DFT results

Formula & Space group & Case & Method & Remark & Work function [eV] \\
\hline
ZrW4Mo5 & P4/mmm & (101) surface, 6.2 Å film & rev-vdW-DF2 & - & 3.84 \\
AgIn & P21/m & (100) surface, 13.0 Å film & PBEsol & - & 4.04 \\
CuGe$_{2}$As$_{3}$(010) & Cc & 11.9 Å film & vdW-DF2 & - & 4.88 \\
Sr$_{2}$CaAg$_{6}$ & - & film, in (10$\bar{1}$0) orientation,, about 7 Å thick ({11-20} on the underlying hexagonal axes), with Cu for the outermost Ag & r2SCAN & doubtful: the k-mesh, or the interpolation on it, may be too coarse & 3.14 \\
TaCoNi$_{2}$ & - & film, in (100) orientation,, about 7 Å thick, with Ru for the outermost Co & HSE06 & - & 4.53 \\
Mg$_{5}$Pt$_{6}$In(001) & Immm & 12.5 Å film & optPBE-vdW & - & 4.38 \\
MgLaPd$_{4}$In$_{2}$(11$\bar{2}$0) & R$\bar{3}$m & 4.5 Å film & HSE06 & - & 3.25 \\
ZrIn2 & I41/amd & (001) surface, 13.6 Å film & r2SCAN+SOC & - & 3.86 \\
HfZrRuRh & F-43m & (110) surface, 6.9 Å film & r2SCAN+rVV10+SOC & - & 4.33 \\
Sc$_{2}$C(10$\bar{1}$0) & P$\bar{3}$m1 & 5.7 Å film & LDA & - & 1.97 \\
Rb$_{2}$CoF$_{4}$(001) & I4/mmm & 13.7 Å film & r2SCAN & - & 2.33 \\
HfTe & P4/nmm & nanosheet, 2 layers & r2SCAN & - & 3.42 \\
CaLa$_{2}$Cu$_{2}$O$_{6}$(101) & I4/mmm & 3.7 Å film & PBEsol & - & 5.01 \\
Mg$_{4}$MnPd$_{5}$(110) & P4/mmm & 6.4 Å film & PBEsol & not the ground state & 4.17 \\
BaAu$_{2}$AgGa(100) & I$\bar{4}$m2 & 6.7 Å film & r2SCAN+SOC & - & 3.50 \\
YHf$_{2}$Rh$_{3}$(101) & P4/mmm & 9.2 Å film & r2SCAN+SOC & - & 3.62 \\